Computed values

1. Zr on B's site in free-standing monolayer h-BN: dielectric-dependent range-separated hybrid r2SCAN thermodynamically stable charge state with the Fermi level at mid-gap 0.00 e, most positive stable charge state 1 e, lower limit of the stable charge-state range -1 e
2. Cu adatom at a close-packed V(110) step: RPBE (remark: the same calculation in r2SCAN+rVV10 missed its lab check on barriers) activation energy for adatom hopping along the foot of the step 0.222 eV, excess energy of the hop-down transition state over the terrace-hop transition state 0.602 eV, ES barrier for descent by exchange, E_saddle(step) − E_saddle(terrace) 0.411 eV
3. gas-phase dissociation SnH3(hmds)⁺ → SnH3⁺ + hmds, hmds: bis(trimethylsilyl)amido: ωB97M-V//ωB97X-D3(BJ) (remark: not checked against measurements) dissociation energy at 0 K 3.03 eV
4. surface step Al(CH₃)₂ClI* + Cu* → Al(CH₃)ClI* + Cu(CH₃)* on the Al/Cu-terminated (101) surface of θ-CuAl₂: r2SCAN+rVV10//rev-vdW-DF2 (remark: this method puts whole depositions too far uphill) reaction energy for separately adsorbed reactants and products -0.29 eV
5. 2H-molybdenum disulfide, W–vacancy defect pair (WMo–VS), 2H, expt. lattice, 0 charge state: DFT (r2SCAN) (remark: such values missed their lab check, which had only other elements) Mo 3d core-electron binding energy shift ΔCEBE referenced to defect-free bulk (initial-state model, mean of 2 atoms at a distance of 2.5 Å from the defect centre) -0.04 eV, initial-state ΔEB(S 2p), defective minus perfect crystal, for a single atom 2.5 Å from the defect centre (lower signed value of 2 site types there) -0.08 eV, initial-state S 2p core-level binding energy shift relative to the pristine crystal, averaged over 2 atoms at 2.5 Å from the defect center (higher value of 2 inequivalent site types at that distance) 0.03 eV, S 2p core-electron binding energy shift ΔCEBE referenced to defect-free bulk (initial-state model, mean of 2 atoms at a distance of 3.3 Å from the defect centre) 0.00 eV, S 2p core-electron binding energy shift ΔCEBE referenced to defect-free bulk (initial-state model, mean of 2 atoms at a distance of 3.4 Å from the defect centre) 0.09 eV, Mo 3d core-electron binding energy shift ΔCEBE referenced to defect-free bulk (initial-state model, mean of 2 atoms at a distance of 3.4 Å from the defect centre) 0.01 eV
6. diamond cubic silicon (Fd-3m), Sb–Te defect pair (SbSi–TeSi), M_tot = 0 μ_B at q = +1, M_tot = 1 μ_B at q = 0: DFT (r2SCAN) (remark: it has rearranged away from the named sites; depends on the cell's size; from an extrapolated curve; such barriers missed their lab check, and real ones can be far lower) classical electron capture barrier at charge +1 from the configuration coordinate diagram 0.02 eV
7. Si3N4 (P31c), α-Si3N4-type structure: DFT-PBEsol unit cell dimension a 7.775 Å, lattice constant c 5.636 Å; vs observed: a = 7.75, c = 5.62 Å (α)
8. SiCl₄(ads) → SiCl₃(ads) + Cl(ads) on Si-terminated tetragonal MoSi₂(112), (CH₃)₃CN-precovered at 2.4 nm⁻², simulation cell of 1.65 nm² in the surface plane: harmonic transition-state theory on r2SCAN+rVV10//rev-vdW-DF2 (remark: the same calculation in rev-vdW-DF2 missed its lab check on clean surfaces' barriers; the barrier may be too high, as the path starts above the reactants' lowest state; the surface itself rearranges; the layer rearranges into a higher form than its reference, and a lower one may exist; the barrier may be too low, as DFT didn't follow the whole path; may be too fast, as any rise to the separated fragments isn't counted) base-10 logarithm of the forward reaction rate constant in s⁻¹ at 200 °C -6.4, base-10 logarithm of the forward reaction rate constant in s⁻¹ at 300 °C -2.9, base-10 logarithm of the forward reaction rate constant in s⁻¹ at 400 °C -0.5, common logarithm of the reaction probability per surface collision from the gas phase at 300 °C, layer blocking not included -15.5
9. bixbyite dysprosium oxide, substitutional Na impurity at the Dy site (NaDy), substitutional site 8a, coordination number 6 with O ligands, mean bond length at the site 2.28 Å: DFT (r2SCAN) number of unpaired electrons outside 4f shells in charge state 0 0.0, number of unpaired electrons outside 4f shells in charge state -1 1, number of unpaired electrons outside 4f shells in charge state -2 0.0
10. α-cristobalite SiO2(101) with 4.9 single silanols per nm², band of the antisymmetric Ru-C stretch of CH bonded to two C and Ru (one mode per cell) at the reacting site after the step O-H* + Ru(EtCp)(dmpd) → O-Ru(EtCp)* + Hdmpd (dmpd = 2,4-dimethylpentadienyl), 1.6 nm² cell: rev-vdW-DF2 (remark: not checked against measurements; the product may have lower forms) IR intensity per cell from the dynamic dipole normal to the surface 2.0 km/mol
11. interstitial Ge in amorphous Ta₃₉Al₁₄N₄₇, relaxed from the largest voids, site-averaged: RPBE on r2SCAN geometries (remark: the same calculation in r2SCAN missed its lab check; a learned potential made the glass; other atoms move most in some hops; some hops don't start from their lowest state; single hops understate the barrier to diffusion) lowest hopping barrier (single jump) 0.90 eV, insertion energy at the transition state of the easiest hop, with respect to bulk Ge 3.15 eV
12. α-alumina, C–Cu defect pair (C(O)–Cuᵢ), charge 0, spin 1/2, about C1 symmetry, nucleus: O with 4 Al at 1.85 to 2.10 Å and 1 Cu at 2.10 Å, 2.1 Å from the atom with the most spin: DD-PBE0 on HSE06 geometries isotropic hyperfine interaction with the oxygen-17 nucleus -22.0 MHz, ¹⁷O anisotropic hfi parameter (A∥ − a)/2 -5.91 MHz, ¹⁷O NQCC 1.70 MHz, site spin magnetisation (Voronoi-cell integration) 0.030 electrons
13. gas-phase ligand exchange Cu(dmap)2 + SiH2Cl2 → CuH(dmap) + SiHCl2OCH(CH2N(CH3)2)(CH3), dmap: 1-dimethylamino-2-propoxide: PBE0-D3(BJ)//ωB97X-D3(BJ) (remark: not checked against measurements) 298 K reaction enthalpy 14.3 kJ mol⁻¹
14. bare W(110), C atom (in C5H13O2Si; bonded to 2 H, C and Si) of reacted Si(nPr)(OMe)3 (split into C5H13O2Si (on W) and CH3O (on W)), coverage 0.67 per nm²: RPBE ΔSCF on r2SCAN+rVV10 geometries (remark: not checked against measurements; other products may be lower) core-level C 1s binding-energy shift (relative to C bonded to 2 H, C and Si in gaseous Si(nPr)(OMe)3, after adding the adsorbate-free surface's work function) -0.77 eV
15. TS2 of the aqueous SiF₃-OSi(OH)₃ + F⁻ reaction (Si–O cleavage, cluster model of SiO₂), 1 further explicit water, etchant at 1 mol/L, associative path; at this point: Si-O forms: B3LYP-D4/C-PCM Si–O distance to the leaving group 1.685 Å, magnitude of the unstable-mode frequency 68 1/cm, internuclear distance of the nascent Si–O bond 2.784 Å, entering group–reaction centre–leaving group angle 78 deg
16. cubic Y2O3 (Ia-3), Sb on Y's site, charge -3, spin 1/2, on the Y site with 6 O at a mean 2.28 Å, about C2 symmetry, nucleus: Y with 6 O at 2.15 to 2.36 Å, 3.67 Å from the atom with the most spin, mean of 2 alike: PBEsol on HSE06 geometries (remark: this charge is never the stable one; the isotropic part lacks core polarization) ⁸⁹Y isotropic hyperfine coupling constant -3.15 MHz, ⁸⁹Y uniaxial hyperfine constant (A∥ − a_iso)/2 -0.96 MHz
17. amorphous oxide of Ga and Zn in the atomic ratio 1:5, Ga atom (with a share of the trapped electrons; neighbours O at 1.87, 1.91 and 1.96 Å; nearest metal Zn at 2.48 Å; 4.16 Å from the defect) at interstitial H (charge -1; as a hydroxyl; nearest metals Zn at 2.4 Å, Zn at 2.5 Å, Zn at 2.5 Å, Zn at 2.6 Å and Ga at 2.8 Å): DFT (r2SCAN) (remark: not checked against measurements; a learned potential made the glass; metals trap two of the electrons, and in HSE06 such forms are almost never as stable as charge +1; includes a lasting rearrangement of the glass; without the cell's charged background, about 0.2 eV higher per unit of positive charge; with the core hole its sign may differ) initial-state Ga 1s core-level binding energy shift relative to the Ga average in the defect-free film 0.19 eV, Ga 1s BE shift (initial state only, same atom, defective minus pristine) 0.15 eV
18. reaction AlH2(acac)* → AlH2* + acac* on Al/Cu-terminated η2-CuAl(001) (axes b < c < a), acac: acetylacetonate: harmonic transition-state theory on optB88-vdW//rev-vdW-DF2 (remark: the same calculation in rev-vdW-DF2 missed its lab check on barriers; no saddle was found on the path) base-10 logarithm of the forward reaction rate constant in s⁻¹ at 200 °C 0.6, base-10 logarithm of the forward reaction rate constant in s⁻¹ at 300 °C 3.5, base-10 logarithm of the forward reaction rate constant in s⁻¹ at 400 °C 5.4, log10 of the site-normalized backward rate constant in s⁻¹ at unit coverages, 300 °C 9.9, log10 γ at 300 °C, γ = reaction probability per gas-surface collision 0.0
19. Ta2Si (I4/mcm), free-standing 0.85 nm diameter [001] nanowire, 18 atoms per repeat, as Ta12Si6: PBEsol on rescaled r2SCAN geometries (remark: functionals differ widely on its moments) maximum atomic magnetic moment 0.00 μ_B
20. wurtzite zinc oxide (P6₃mc), Cu–Ga defect pair (CuZn–GaZn), lowest-energy configuration for each charge state: DD-r2SCAN (remark: not checked against measurements) transition level ε(0/+) measured from the VBM 2.97 eV, ∂(ε(+1/0) − E_VBM)/∂P 1 meV/GPa, linear pressure coefficient of E_CBM − ε(+1/0) 15 meV/GPa
21. HfZrO4 (Pc), Si on Hf's site next to Sr on Hf's site, polar orthorhombic phase, Hf and Zr in alternate (001) planes, charge -2, C1 symmetry, local vibrational mode: the 2nd highest of 3: DFT (r2SCAN) KE(defect Si)/KE(mode) 0.29, proportion of the vibrational mode's kinetic energy carried by an O neighbour 1.66 Å away from the Si of the defect (greater share of 2 such neighbours) 0.29, KE(O)/KE(mode) for O at 1.66 Å from defect Si (lower ratio of 2 such atoms) 0.17, mode kinetic energy fraction on O at 1.67 Å from the defect's Si 0.09
22. hafnium carbide (Fm-3m), Hf diffusion via vacancies, self-diffusion, X-rich limits taken at the pure elements or where vacancies form spontaneously, without other compounds of the system: PBEsol on r2SCAN geometries (remark: the same calculation in r2SCAN missed its lab check; a lower path may be missing; diffusion in real samples may be far faster) Ea for diffusion, equilibrium cv, Hf-rich 13.04 eV, Ea for diffusion, equilibrium cv, C-rich 11.83 eV
23. nitrided SiO2 on Si(001), O atom (bonded to 2 Si at 1.59 to 1.60 Å with an angle of 168°; 4.0 Å from the defect's centre; 2.9 Å into the amorphous SiO2 from the interface) at a Si dangling bond (backed by three Si, a model of the Pb1 centre) with added F (charge 0; at the interface) in a stack: r2SCAN ΔSCF on HSE06 geometries (remark: atoms' shifts narrowly missed their lab check; one small model of the interface) O 1s binding energy shift with respect to the same atom without the defect -0.07 eV
24. reaction CoCp2* → Co(Cp)* + (Cp)* on Co/Si-terminated CoSi(100) precovered with 6.4 Cl per nm², simulation cell of 1.56 nm² in the surface plane: rev-vdW-DF2 (remark: this method missed its lab check on clean surfaces' barriers; any barrier to entering the layer is left out; DFT didn't follow the whole path) TS energy vs. gas-phase reactant 0.16 eV